Computed values

According to SCAN, AuSbAs (P213) (at 4 GPa) (remark: doubtful) has a refractive index n (λ = 589 nm) of 4.005 and an imaginary part of the refractive index at 589 nm of 3.703.
At the r²SCAN+rVV10 level, Pt2TiS6 (P-31m) shows a mass density of 5.915 g/cc, a mean nearest-neighbour distance of 2.400 angstrom, a length of lattice vector a of 6.010 angstrom, a length of lattice vector c of 5.657 angstrom and a mean Pt-site bond distance (CN = 6) of 2.395 angstrom.
According to DFT-PBEsol, Gd4Rb3CsO8 (R-3m) has a wavenumber of the lowest-lying optical phonon at the Brillouin zone centre (negative if imaginary) of 58.16 cm^-1.
At the PBEsol+DMFT level, TiZrSi (I4/mmm) shows a largest screened d-shell local moment in the paramagnetic phase of 0.305 Bohr magnetons, a largest equal-time local magnetic moment of any d shell of 1.659 Bohr magnetons and a quasiparticle mass renormalisation of 1.224.
At the DFT-HSE06 level, Sc5Si4 (C2/m) shows a calculated band-gap energy of 0.0 eV.
At the EV93 level, Cr2Ta5 (R-3m) shows a D(E) averaged from about 0.2 eV below to about 0.2 eV above E_F of 1.046 states/eV per atom.
At the DFT-r2SCAN level, Cu2Au3 (P-3m1) (+1.2% uniaxial strain along [11-20]) (remark: doubtful) shows a strain-induced change in total energy of -0.224 meV atom⁻¹.
According to AM05, Rh5V4Nb (P4/mmm) has a D(E) averaged from about 0.2 eV below to about 0.2 eV above E_F of 1.091 states/eV per atom.